Calculated properties

GGA-PBE run on Al1 Cu1 O2 (P3m1, trigonal) finished: mass density = 4.440 g/cm3, ⟨dNN⟩ = 1.837 Å, cell parameter a = 3.077 Å, c lattice constant = 5.588 Å, avg. NN distance at the Al site (4 neighbors) = 1.828 Å [expt.: Al1 Cu1 O2 (rhombohedral, R-3m): density 5.104 g/cm³ (X-ray)]
GGA-PBEsol run on Co2 Zr1 (Fd-3m, cubic), (001) plane strained biaxially by +0.5% finished: mass density = 8.755 g/cm3, ⟨dNN⟩ = 2.543 Å, shortest bond length from Zr to its first coordination sphere = 2.814 Å, longest center-to-vertex distance in the Zr coordination polyhedron = 2.953 Å, strain perpendicular to the (001) plane = -0.481 % [expt.: unstrained Co2 Zr1 (Fd-3m): density 8.46 g/cm³]
PBE+D3(BJ) run on Re1 S2 Se2 Sn1 (P-6m2, hexagonal) finished: mass density = 6.975 g/cm3, ⟨dNN⟩ = 2.568 Å, cell parameter a = 3.453 Å, c lattice constant = 12.15 Å, avg. NN distance at the Sn site (6 neighbors) = 2.702 Å
GGA-PBE run on C2 Pb1 Si1 (P3m1, trigonal) finished: mass density = 7.472 g/cm3, ⟨dNN⟩ = 2.015 Å, cell parameter a = 3.420 Å, c lattice constant = 11.38 Å, avg. NN distance at the Pb site (4 neighbors) = 2.217 Å
GGA-PBEsol run on MgO (P63/mmc) finished: mass density = 1.868 g/cm3, ⟨dNN⟩ = 1.894 Å, cell parameter a = 3.280 Å, c lattice constant = 7.689 Å, minimum nearest-neighbour distance for Mg = 1.894 Å [expt.: MgO (periclase, Fm-3m): density 3.58 g/cm³ (298 K)]
GGA-PBEsol run on B2 MnPd (Pm-3m), -2% uniaxial strain along [001] finished: mass density = 9.389 g/cm3, ⟨dNN⟩ = 2.647 Å, shortest bond length from Pd to its first coordination sphere = 2.647 Å, longest center-to-vertex distance in the Pd coordination polyhedron = 2.647 Å, mean strain normal to the load axis = 1.307 %
GGA-PBEsol run on β-Ge₃N₄, initial structure: P63 finished: mass density = 5.176 g/cm3, ⟨dNN⟩ = 1.846 Å, cell parameter a = 8.094 Å, c lattice constant = 3.098 Å, minimum nearest-neighbour distance for Ge = 1.843 Å [expt.: a = 8.028, c = 3.077 Å (β); Ge3N4 (rhombohedral, R-3): density 5.25 g/cm³ (pycnometry)]
GGA-PBEsol run on GaAlP2 (P3m1) finished: mass density = 3.246 g/cm3, ⟨dNN⟩ = 2.359 Å, cell parameter a = 3.847 Å, c lattice constant = 19.00 Å, avg. NN distance at the P site (4 neighbors) = 2.362 Å
DFT-LDA run on Ge3 Hf3 N8 (Pm, monoclinic) finished: mass density = 7.396 g/cm3, ⟨dNN⟩ = 1.897 Å, cell parameter a = 8.036 Å, unit-cell parameter b = 3.255 Å, c lattice constant = 8.155 Å, conventional-cell β = 114.4 °
GGA-PBEsol run on B3 In1 P4 (P-43m, cubic) finished: mass density = 3.852 g/cm3, ⟨dNN⟩ = 2.089 Å, cell parameter a = 4.889 Å, avg. NN distance at the B site (4 neighbors) = 2.053 Å
GGA-PBE run on Ga1 In1 N4 Sc2 (P-42m, tetragonal) finished: mass density = 4.816 g/cm3, ⟨dNN⟩ = 2.056 Å, cell parameter a = 4.871 Å, c lattice constant = 4.802 Å, avg. NN distance at the Sc site (4 neighbors) = 2.104 Å
GGA-PBEsol run on CoSi (P63/mmc) finished: mass density = 5.017 g/cm3, ⟨dNN⟩ = 2.220 Å, cell parameter a = 3.871 Å, c lattice constant = 4.440 Å, minimum nearest-neighbour distance for Co = 2.220 Å [expt.: CoSi (B20, P213): density 6.5 g/cm³]
GGA-PBEsol run on Mg5 Se4 Te1 (Imm2, orthorhombic) finished: mass density = 3.417 g/cm3, ⟨dNN⟩ = 2.590 Å, cell parameter a = 4.271 Å, unit-cell parameter b = 21.39 Å, c lattice constant = 6.010 Å, avg. NN distance at the Mg site (4 neighbors) = 2.615 Å
GGA-PBEsol run on K1 Nb1 O3 (Pm-3m, cubic) finished: mass density = 4.719 g/cm3, ⟨dNN⟩ = 2.158 Å, cell parameter a = 3.986 Å, minimum nearest-neighbour distance for Nb = 1.993 Å [expt.: density 4.634 g/cm³ (cubic perovskite, calculated from crystal structure), a = 4.007 Å (cubic perovskite)]
rVV10 run on Br4 Ge1 Sn1 (P4/nmm, tetragonal) finished: mass density = 3.703 g/cm3, ⟨dNN⟩ = 2.799 Å, cell parameter a = 5.552 Å, c lattice constant = 14.87 Å, avg. NN distance at the Ge site (13 neighbors) = 4.006 Å
rVV10 run on Nb1 Sn1 Te4 (P3m1, trigonal) finished: mass density = 6.370 g/cm3, ⟨dNN⟩ = 2.933 Å, cell parameter a = 3.967 Å, c lattice constant = 13.81 Å, avg. NN distance at the Nb site (6 neighbors) = 2.887 Å